Simulation summary

| crystal | symmetry | system | theory | remark | surface energy [J/m2] | experiment |
|---|---|---|---|---|---|---|
| tetragonal WP | No. 109 | (100) surface, t_film = 6.4 Å | PET-OMat-S (machine-learned potential) | - | 2.15 | - |
| hexagonal MnBe2 | No. 194 | (10-10) surface, t_film = 10.7 Å | PET-OMAD-S (machine-learned potential) | - | 3.34 | - |
| rhombohedral MgCa | No. 166 | (11-20) surface, t_film = 14.8 Å | AM05 | - | 0.68 | - |
| orthorhombic NbTa2Ge6 | No. 21 | (001) surface, t_film = 13.6 Å | DFT (PBE) | - | 1.73 | - |
| trigonal YLuO3 | No. 156 | (11-20) surface, t_film = 3.6 Å | DFT (PBE) | - | 1.19 | - |
| chalcopyrite AgInSe2 | I-42d | (110) surface, 10.9 Å film | r2SCAN meta-GGA | - | 0.35 | - |
| rock-salt CaO | No. 225 | (001) surface, t_film = 14.2 Å | vdW-DF | doubtful: it includes the strain energy of another functional's geometry | 0.76 | CaO (Fm-3m): mean surface energy = 1.31 J/m² (296 K, total surface energy, heat of solution) |
| cubic Fe | No. 225 | (111) surface, t_film = 17.7 Å | DFT (PBE) | doubtful: it includes the strain energy of another functional's geometry | 2.73 | Fe (δ, Im-3m): mean surface energy = 2.08 J/m² (polycrystal) |
| monoclinic Bi3SbS2Te4 | No. 8 | (010) surface, t_film = 8.4 Å | DFT-LDA | - | 0.50 | - |
| rock-salt TiC | - | (001) surface, t_film = 12.9 Å | r2SCAN meta-GGA | - | 1.78 | TiC (Fm-3m): mean surface energy = 1.19 J/m² (face) |
| LiAg2 | P-3m1 | (0001) surface, 6.8 Å film | PET-OMAD-S (machine-learned potential) | - | 0.73 | - |
| FeB-type NiY | - | (001) surface, t_film = 11.0 Å | DFT (PBE) | - | 1.27 | - |
| monoclinic TiGeSi | No. 15 | (001) surface, t_film = 8.7 Å | PET-OMat-S (machine-learned potential) | - | 1.47 | - |
| hexagonal PbS | No. 186 | (10-10) surface, t_film = 3.6 Å | DFT (PBE) | - | 0.29 | - |
| trigonal TiSiC2 | No. 156 | (11-20) surface, t_film = 8.1 Å | MACE-MPA-0+D3(BJ) (machine-learned potential) | - | 2.40 | - |
| rock-salt PbTe | No. 225 | (110) surface, t_film = 13.7 Å | PET-OMat-S (machine-learned potential) | - | 0.21 | - |
| trigonal GaInNAs | No. 156 | (11-20) surface, t_film = 3.8 Å | DFT-LDA | doubtful: it includes the strain energy of another functional's geometry | 0.60 | - |
| trigonal ordered Ga0.5Al0.5N | No. 156 | (11-20) surface, t_film = 7.8 Å | MACE-MPA-0+D3(BJ) (machine-learned potential) | - | 2.25 | - |
| orthorhombic Si5C | No. 44 | (100) surface, t_film = 7.1 Å | DFT (PBEsol) | - | 1.41 | - |
| monoclinic ordered TiGe0.5Si1.5 | No. 13 | (001) surface, t_film = 6.4 Å | DFT (PBEsol) | - | 2.01 | - |
| rhombohedral SiC3 | No. 160 | (11-20) surface, t_film = 5.6 Å | r2SCAN meta-GGA | doubtful: it includes the strain energy of another functional's geometry | 1.33 | - |
| AlN | Fm-3m | (001) surface, 6.1 Å film | rVV10 | - | 1.54 | - |
| rhombohedral ordered In0.4Al0.6Sb | No. 160 | (11-20) surface, t_film = 6.8 Å | DFT (PBE) | - | 0.46 | - |
| tetragonal Pd2CaSi2 | No. 139 | (100) surface, t_film = 8.3 Å | DFT-LDA | doubtful: it includes the strain energy of another functional's geometry | 1.53 | - |
| Cd2HgSSe2 | Imm2 | (100) surface, 6.4 Å film | PET-OMAD-S (machine-learned potential) | - | 0.33 | - |
| MnP-type IrSi | Pnma | (001) surface, 6.3 Å film | DFT (PBE) | doubtful: it includes the strain energy of another functional's geometry | 2.32 | - |
| orthorhombic Mo2W | No. 69 | (001) surface, t_film = 20.0 Å | DFT (PBEsol) | - | 3.18 | - |
| Ta5NbN6 | P-62m | (10-10) surface, 13.5 Å film | r2SCAN meta-GGA | doubtful: it includes the strain energy of another functional's geometry | 3.42 | - |
| rutile-type SiO2 | - | (001) surface, t_film = 6.7 Å | DFT (PBEsol) | - | 2.99 | SiO2 (phase not stated): mean surface energy = 0.287 J/m² |
| PdNiGe2 | Pmn21 | (100) surface, 5.3 Å film | DFT (PBEsol) | - | 1.40 | - |
| trigonal ordered CdSe0.5Te0.5 | No. 156 | (11-20) surface, t_film = 8.9 Å | DFT-LDA | - | 0.34 | - |
| orthorhombic CuAl | No. 59 | (001) surface, t_film = 5.2 Å | PET-OMat-S (machine-learned potential) | - | 1.24 | - |